## Li4OI2 (No. 139)
QSGW with the vertex results
fundamental gap from vertex-corrected quasiparticle self-consistent GW: 6.96 eV
minimum vertical gap E_g,dir at the vertex-corrected QSGW level: 6.97 eV